First-principles data

According to GGA-PBEsol, the (11-20) surface of NiPt [R-3m] (6.7 Å film) has a work function φ of 4.89 eV.